Q: What does r2SCAN+rVV10//rev-vdW-DF2 give for CH3CH2CH2 adsorbed on Si-terminated NiSi2(111) (remark: the same calculation in rev-vdW-DF2 missed its lab check)?
A: The formation energy ΔEf with respect to gaseous CH4 and H2 is 1.02 eV.

Task: estimate the DFT (r2SCAN) result for the Cl-for-O substitution in amorphous In-Zn oxide with 1 In to every 5 Zn (EF = EC, relative to ½Cl2 and ½O2, O site with Zn neighbors at 1.96, 1.99, 2.01 and 2.09 Å in the pristine host) (remark: a learned potential made the glass; not checked against measurements; one site in one model; the ion has left its site, so it's more like an interstitial near a neutral vacancy; in a larger cell the conduction band may take its electrons; includes a lasting rearrangement of the glass).
Answer: formation energy of the defect in the -1 charge state 3.57 eV

Q: What does rev-vdW-DF2 give for NH2 adsorbed on Rh(111) precovered with 7.9 NH per nm² (1.01 nm² cell) (remark: this method missed its lab check on clean surfaces; the layer rearranges into a higher form than its reference, and a lower one may exist)?
A: The formation energy ΔEf with respect to gaseous NH3 and H2 is 0.53 eV and the adsorption energy penalty vs. the clean surface (positive = weaker binding) is 1.02 eV.

Task: estimate the DFT (r2SCAN) result for N_O in amorphous In-Ga-Zn-O (In:Ga:Zn = 1:4:1) (O site, d(O–Ga) = 1.82, 1.83 Å and d(O–Zn) = 2.02 Å in the pristine structure, EF = E_CBM, chemical potentials from ½N2 and ½O2) (remark: a learned potential made the glass; not checked against measurements, and a related check on crystals missed; one site in one model; in a larger cell the conduction band may take its electrons).
Answer: formation energy of the defect in the -1 charge state 4.00 eV

Q: What does r2SCAN+rVV10//rev-vdW-DF2 give for CHNH2 on the (0001) surface of ruthenium (remark: the same calculation in rev-vdW-DF2 missed its lab check)?
A: The formation energy relative to CH4(g), NH3(g) and H2(g) is 0.52 eV.

Task: estimate the rev-vdW-DF2 result for CH3CNCH3 adsorbed on the (010) surface of ScSi with mixed Sc/Si termination (lattice parameters c < a < b) (remark: this method missed its lab check; the program warned about an electronic state).
Answer: formation energy relative to CH4(g), NH3(g) and H2(g) 2.27 eV

Q: What does rev-vdW-DF2 give for CNC(CH2)NC adsorbed on Ni(111) (remark: this method missed its lab check)?
A: The formation energy relative to CH4(g), NH3(g) and H2(g) is 6.10 eV.

Task: estimate the optB88-vdW//rev-vdW-DF2 result for Cu(acac) adsorbed on Cu(111) (acac: acetylacetonate) (remark: the same calculation in rev-vdW-DF2 missed its lab check).
Answer: ΔEf [Cu(s), CH4(g), H2O(g), H2(g) reference] 4.98 eV